When XeF2/hydroxylated m-HfO2(-111), OH density 2.3 nm⁻² terminal and 2.3 nm⁻² bridging (coverage 0.76 per nm², reacted: split into Xe (on Hf) and 2 × F (on Hf), 2 Xe-F bonds opened) is calculated with ωB97M-V//r2SCAN+rVV10 (remark: not checked against measurements; other products may be lower), the energy change on reactive adsorption of the gas-phase molecule (negative if exothermic) is -3.75 eV.
We ran ωB97X-D3(BJ) on the product adduct in the gas-phase ligand-exchange reaction of IrF6 with Al(CH3)3 to give Ir(CH3)F5 and Al(CH3)2F (2S + 1 = 4) and found that its iridium–fluorine distance for the bond that the reaction cleaves is 3.99 Å, its Mayer bond order of the reaction's scissile Ir–F bond is 0.00, its aluminum–carbon distance for the bond that the reaction cleaves is 4.72 Å, its Mayer bond order of the reaction's scissile Al–C bond is 0.00, its separation of the iridium and carbon atoms between which the reaction forms a bond is 2.02 Å and its Ir-C MBO (bond formed on reaction) is 1.01.
When a Ga atom (neighbours O at 1.77, 1.80, 1.87 and 1.88 Å; nearest metal In at 2.94 Å; 2.42 Å from the defect) at interstitial H (charge +1; as a hydroxyl; nearest metals Ga at 2.4 Å, Ga at 2.6 Å, In at 2.7 Å, In at 2.8 Å and Ga at 2.9 Å) in InGaZnO4 quenched into the amorphous state at 270 K ps⁻¹ is calculated with LAK ΔSCF on r2SCAN geometries (remark: not checked against measurements; a learned potential made the glass; without the cell's charged background, about 0.2 eV higher per unit of positive charge), the XPS chemical shift ΔEb of the Ga 2p level relative to its mean in the defect-free film is 0.37 eV.
We ran binary-encounter-Bethe (BEB) theory on Hartree-Fock orbitals with an ωB97M-V threshold on gaseous SiMe2(iBu) (name: isobutyldimethylsilicon) (remark: not checked against measurements) and found that its Maxwellian electron-impact ionization rate coefficient at Te = 2 eV is 8.7e-16 m³/s, its Maxwellian electron-impact ionization rate coefficient at Te = 3 eV is 5e-15 m³/s, its Maxwellian electron-impact ionization rate coefficient at Te = 5 eV is 2.8e-14 m³/s and its Maxwellian electron-impact ionization rate coefficient at Te = 10 eV is 1.4e-13 m³/s.